1. CoSc2RuO6 (R3), double counting: following, kelvin: 600: PBEsol+DMFT at 600 K proportion of states on the magnetic ions at that gap's poorer edge 72 %